Simulation summary

DD-RSH-CAM predicts that Mg-site Cd in MgZnSe2 (P-4m2) (an ordered alloy) has a Cd–Se nearest-neighbour bond length for charge +2 of 2.49 Å, a Cd dopant offset from the lattice site at q = +2 of 0.63 Å, a Cd–Se nearest-neighbour bond length for charge 0 of 2.60 Å and a Cd dopant offset from the lattice site at q = 0 of 0.01 Å.